| Crystal | Symmetry | Case | Theory | Valence band maximum below the vacuum level [eV] |
|---|---|---|---|---|
| (100)-oriented BeCdGe<sub>2</sub>As<sub>4</sub> surface | I-4, #82 | top layer half a plane of As, then As, from the bulk band edges | HSE06 | 5.08 |
| (010)-oriented Sn(SCN)F surface | Pnma, #62 | top layer Sn(SCN)F, then Sn(SCN)F, from the bulk band edges | r²SCAN+rVV10 | 5.70 |
| BiInTe | Pnma | (100) surface, ending in InTe over Bi, from the bulk band edges | HSE06 | 5.42 |
| antarcticite (CaCl<sub>2</sub>·6H<sub>2</sub>O) | - | (10-11) surface plane, top layer H, then O (out of HO<sub>2</sub>), H and Cl, from the bulk band edges | r²SCAN+rVV10 | 7.38 |
| (110)-oriented LuAsO<sub>4</sub> surface | I4<sub>1</sub>/amd, #141 | top layer 2 O, then LuAs, from the bulk band edges | r2SCAN | 8.56 |
| GaRhO3 | R-3 | (01-12) surface, ending in 2 O over Ga, from the bulk band edges | HSE06 | 6.38 |
| Cs3(B12H12)Br | R-3m | (11-20) surface, ending in half a plane of Cs over 2 H, from the bulk band edges | HSE06 | 6.00 |
| (0001)-oriented SrSbAsO<sub>6</sub> surface | P312, #149 | top layer half a plane of Sr, then 3 O, from the bulk band edges | HSE06 | 5.47 |
| (01-1)-oriented C<sub>12</sub>H<sub>12</sub>Br<sub>2</sub>N<sub>2</sub>Zn surface | P-1, #2 | top layer Br, then H, H (out of 3 H), half a plane of C, C, ZnH (out of ZnCH<sub>2</sub>), N, H, CBr, CH<sub>2</sub> (out of CH<sub>3</sub>) and 2 C, from the bulk band edges | HSE06 | 7.40 |
| (10-1)-oriented Sr<sub>2</sub>NbN<sub>3</sub> surface | C2/c, #15 | top layer SrNb, then N, from the bulk band edges | r2SCAN | 2.90 |
| MgSnF6 | R-3 | (10-14) surface, ending in half a plane of F over half a plane of F and MgSnF2, from the bulk band edges | HSE06 | 12.62 |
| (101̄) monoclinic YKGeS₄ surface | P2₁ | terminated by Y over S, from the bulk band edges | HSE06 | 5.94 |
| (11-20)-oriented ordered Mg<sub>0.125</sub>Zn<sub>0.875</sub>O surface | P3m1, #156 | top layer Zn<sub>4</sub>O<sub>4</sub>, then MgZn<sub>3</sub>O<sub>4</sub>, from the bulk band edges | HSE06 | 7.13 |
| Ca3WO6 | P21/c | (010) surface, ending in O over O and CaO, from the bulk band edges | HSE06 | 7.36 |
| MgNiSnO4 | Imma | (110) surface, ending in half a plane of Mg over NiSnO4, from the bulk band edges | HSE06 | 6.26 |
| Ag2GeSe2S | Cmc21 | (110) surface, ending in SeS over Ge, from the bulk band edges | r²SCAN+rVV10 | 5.57 |